Computed values

clean Ru(0001) surface, band of the bend of CH bonded to two C and Ru (the 6th highest in wavenumber of 7 such; 3 modes per cell) at the reacting site after the step RuCp2 → Ru(C5H5)* + C5H5*, supercell cross-section 1.0 nm²
functional: r2SCAN+rVV10
remark: such values missed their lab check in r2SCAN+rVV10; the product may have lower forms
intensity-weighted centroid of the harmonic frequencies: 878 cm-1
vibrational wavenumber in the harmonic approximation with hydrogen exchanged for deuterium: 699 cm-1